DFT results

r²SCAN on r²SCAN+rVV10 geometries gives a surface Mo atom (bonded to H and 10 Mo, and to C of the adsorbate; 0.1 Å above the adsorbate-free surface's top heavy atom) beside intact adsorbed Ta(NtBu)(NEt2)3 on bare Mo(110) surface (coverage = 0.65/nm2) a Bader atomic charge q(Mo) in the electronic ground state of 0.06 e and a final-state Bader charge of Mo, including the core-hole charge of -0.37 e.